DFT results

With a mean-field microkinetic model on optB88-vdW//rev-vdW-DF2 (worse than guessing on published processes), we obtain for thermal atomic layer deposition of ruthenium on the Ru(0001) surface with Ru(tmm)(CO)<sub>3</sub> followed by O<sub>3</sub> and then H<sub>2</sub> (doses: 10 Pa for 2 s then 100 Pa for 10 s then 100 Pa for 10 s, with 5 s purges, tmm: trimethylenemethane) (remark: this model missed its lab check; the model has no sink for the precursor's carbon, so any that stays limits growth; unlimited, CVD-like growth from an endless supply of gas, with solid C favoured; the precursor alone deposits more if its residues can form a compound) a net Ru growth per cycle (400 °C) of 4.0 atoms/nm².